Computed values

1. rock-salt cesium chloride, (001) surface plane, 3.5 Å film: PBEsol theoretical E_gap 4.52 eV; vs lab value: bulk CsCl (Pm-3m): band gap = 8.1 eV
2. NaCl-type tin antimonide, (001) surface plane, 6.2 Å film: PET-OMat-S (machine-learned potential) surface formation energy 0.14 J m-2
3. AlGaN2 in R-3m: r2SCAN+D3(BJ) average volume per atom 8.7 Å3/atom
4. BiSbMnFeO6 in #146: r2SCAN (remark: doubtful: it includes the strain energy of another functional's geometry) mixing energy relative to Bi2MnFeO6 and Sb2MnFeO6 in the R3 structure 3.093 meV/atom